| Crystal | Symmetry | System | Method | Remark | Result |
|---|---|---|---|---|---|
| the gas-phase reaction WO3 → WO2 + O | - | - | r2SCAN-D4//PBE0-D3(BJ) | not checked against measurements | 298 K enthalpy of reaction 611.2 kJ mol⁻¹ |
| CsCu4Se3 | P4/mmm | r2SCAN-relaxed structure | r2SCAN + Boltzmann transport with a constant mean free path | this method missed its lab check; so anisotropic that a polycrystal's value can lie far from the mean | ordinary Hall coefficient for B ∥ a and ω_cτ ≪ 1 at 295 K (R_H < 0 for electrons) 11.0 ×10⁻¹⁰ m³/C; weak-field ordinary Hall constant at 295 K for a c-axis field (positive if hole-like) 8.28 ×10⁻¹⁰ m³/C; direction-averaged ordinary low-field Hall coefficient R_H at 295 K (negative for electrons) 10.1 ×10⁻¹⁰ m³/C |
| Mo(110) surface with a 1/2 ML (2×1) oxygen overlayer in threefold sites | - | surface Mo atom (bonded to H, O and 10 Mo; 1.2 Å below the adsorbate-free surface's top heavy atom) beside reacted imidazole (split into C3H3N2 (on Mo) and H (on Mo)), adsorbed at an areal density of 0.89/nm² | r2SCAN on r2SCAN+rVV10 geometries | other products may be lower | atoms-in-molecules (AIM) charge on Mo in the ground state 0.46 e; atoms-in-molecules (AIM) charge on Mo with the core vacancy present and its charge counted 0.00 e |
| gas-phase dissociative ionization e⁻ + TaMeCl3 → TaCl3 + CH3⁺ + 2 e⁻ | - | - | B2GP-PLYP-D3(BJ)//ωB97X-D3(BJ) | not checked against measurements; a ground state's spin is unsure | thermodynamic threshold (T = 0 K) 12.61 eV |
| SiMe3(NMe2) adsorbed on bare Ge(100), with buckled dimers (p(2×2)) | - | undissociated, 0.78 molecules/nm² | HSE06-D3//r2SCAN+rVV10 | the same calculation in r2SCAN+rVV10 missed its lab check | adsorption energy E_ads (negative = exothermic) -1.54 eV |
| amorphous WO3 with 4.1 OH per nm² (a model of tungsten's native oxide) | - | reaction Ru(tmm)(CO)3 → Ru(tmm)(CO)2* + CO (Ru(tmm)(CO)3 = tricarbonyl(trimethylenemethane)ruthenium) at a full inhibitor layer of trimethoxy(propyl)silane (bound by Si(nPr)(OMe)3 + H* → SiC5H13O2* + CH4O; 2.0 per nm²), 1.46 nm² cell, gas at 10 Pa | transition-state theory on HSE06-D3(BJ)//r2SCAN+rVV10 | not checked against measurements; an unconfirmed saddle; one patch of a glass that a learned potential made; with estimated vibrations | common logarithm of the forward reaction rate coefficient (per second, from the adsorbed state) at 250 °C -7.8 |
| ZrCp(NMe2)3 adsorbed on a free monolayer of h-BN | - | coverage 0.74 per nm², intact | ωB97M-V//r2SCAN+rVV10 | not checked against measurements | adsorption energy E_ads (negative = exothermic) -0.83 eV |
| a-HfO2/a-Al2O3 stack | - | Hf atom (bonded to 7 O at 1.97 to 2.50 Å; 3.4 Å from the defect's centre; 1.0 Å into the amorphous HfO2 from the interface) at interstitial H (charge +1; 1.9 Å into the amorphous Al2O3 from the interface) in a stack | HSE06 ΔSCF | atoms' shifts narrowly missed their lab check; one small model of the interface; the frozen core made Hf's shifts 21% too large in test molecules | Hf 4f BE shift vs. the same atom without the defect 0.20 eV |